Calculated properties

CaCo2Ga5 in Immm was studied in r²SCAN, where its mean Ca Bader volume equals 14.4 Å3, its mean Co Bader volume equals 15.5 Å3 and its mean Ga Bader volume equals 17.3 Å3. Within r²SCAN, BiZr8 in I4/mmm is found to have a mean Zr Bader volume of 22.2 Å3 and a mean Bi Bader volume of 32.4 Å3. Cu5SiZn2 in I4/mmm was studied in r²SCAN, where its mean Cu Bader volume equals 11.7 Å3, its mean Zn Bader volume equals 12.2 Å3 and its mean Si Bader volume equals 13.4 Å3. Within r²SCAN, CuRu2Zr3 in P4/mmm is found to have a mean Zr Bader volume of 13.8 Å3, a mean Ru Bader volume of 21.9 Å3 and a mean Cu Bader volume of 18.6 Å3. Within r²SCAN, CoSrZn in Imma is found to have a mean Sr Bader volume of 18.4 Å3, a mean Co Bader volume of 20.6 Å3 and a mean Zn Bader volume of 20.7 Å3. CsI8In2Tl in R-3 was studied in r2SCAN+rVV10, where its mean Cs Bader volume equals 44.2 Å3, its mean Tl Bader volume equals 33.9 Å3, its mean In Bader volume equals 21.8 Å3 and its mean I Bader volume equals 53.3 Å3. Within r²SCAN, RaTcF6 in R-3m is found to have a mean Ra Bader volume of 29.8 Å3, a mean Tc Bader volume of 10.3 Å3 and a mean F Bader volume of 14.6 Å3. Within r²SCAN, AgGd3S7Si in P6_3 is found to have a mean Ag Bader volume of 17.1 Å3, a mean Gd Bader volume of 16.8 Å3, a mean Si Bader volume of 5.4 Å3 and a mean S Bader volume of 25.7 Å3. Within r²SCAN, PbPt(PO4)2 in C2/m is found to have a mean Pb Bader volume of 21.9 Å3, a mean Pt Bader volume of 12.0 Å3, a mean P Bader volume of 2.9 Å3 and a mean O Bader volume of 14.3 Å3. Within r2SCAN+U+rVV10, LiMn3Al2O6(OH)6 in C2/m is found to have a mean Li Bader volume of 2.8 Å3, a mean Mn Bader volume of 7.2 Å3, a mean Al Bader volume of 3.1 Å3, a mean O Bader volume of 13.8 Å3 and a mean H Bader volume of 1.8 Å3. Within r2SCAN+rVV10, CsLiPbS2 in C2/m is found to have a mean Cs Bader volume of 38.8 Å3, a mean Li Bader volume of 3.5 Å3, a mean Pb Bader volume of 32.6 Å3 and a mean S Bader volume of 36.3 Å3. Within r²SCAN, GaSn3Sr2 in Pmm2 is found to have a mean Sr Bader volume of 21.9 Å3, a mean Ga Bader volume of 29.0 Å3 and a mean Sn Bader volume of 38.5 Å3. Co4Ni2V in P1 was studied in r²SCAN, where its mean V Bader volume equals 9.2 Å3, its mean Co Bader volume equals 11.1 Å3 and its mean Ni Bader volume equals 11.3 Å3. Within r²SCAN, CuHf2Mn in Fm-3m is found to have a mean Hf Bader volume of 14.6 Å3, a mean Mn Bader volume of 18.4 Å3 and a mean Cu Bader volume of 16.5 Å3. Within r²SCAN, LaRh5Sn2 in Immm is found to have a mean La Bader volume of 21.4 Å3, a mean Rh Bader volume of 18.6 Å3 and a mean Sn Bader volume of 17.9 Å3. Within r2SCAN+U, Cs5NpO5 in C2/m is found to have a mean Cs Bader volume of 49.5 Å3, a mean Np Bader volume of 13.9 Å3 and a mean O Bader volume of 16.5 Å3.